With DFT-PBEsol, we obtain for a thin (100)-oriented layer of Ti2NbC (titanium niobium carbide) (≈10-Å-thick layer with the outermost Ti substituted by Cr, indices in the ordered crystal's lattice basis) a N(E) within ~0.2 eV of EF of 1.029 states/eV per atom, a spin polarization ratio near the Fermi energy of 3.61 % and a max. atomic spin moment ms of 0.839 μB.
Calculations on the (10-10) facet of Ti3N (titanium nitride) [R-3c] (slab thickness = 4.4 Å) with DFT (LDA) yield a N(E) within ~0.2 eV of EF of 1.004 states/eV per atom.
With DFT-PBEsol, we obtain for the (11-20) surface of V4ZnGeC2 [P-6m2] (5.9 Å film) a N(E) within ~0.2 eV of EF of 0.872 states/eV per atom.
With DFT-r2SCAN, we obtain for the (10-10) facet of LaAu2AgAl2 intermetallic [P-3m1] (slab thickness = 11.5 Å) a N(E) within ~0.2 eV of EF of 0.561 states/eV per atom.
Calculations on the Zr5CN4(010) surface [Immm] (slab thickness = 6.9 Å) with DFT-HSE06 (remark: doubtful) yield a N(E) within ~0.2 eV of EF of 0.178 states/eV per atom.
With DFT-HSE06, we obtain for the Sc4SiSe3(100) surface [I4/mmm] (slab thickness = 10.8 Å) a N(E) within ~0.2 eV of EF of 0.304 states/eV per atom.
With HSE12s+SOC, we obtain for the (010) facet of SrPt2InSb (strontium platinum indium antimonide) [P2_1/m] (slab thickness = 9.0 Å) (remark: doubtful: the cells may differ in a second way, such as a distortion that only some of them made, so their differences needn't come from the stated change) a N(E) within ~0.2 eV of EF of 0.439 states/eV per atom.
With DFT-r2SCAN, we obtain for the (110) facet of Fe2Co3Pt5 intermetallic [P4/mmm] (slab thickness = 3.8 Å) a N(E) within ~0.2 eV of EF of 0.832 states/eV per atom, a spin polarization ratio near the Fermi energy of -64.24 % and a max. atomic spin moment ms of 3.449 μB.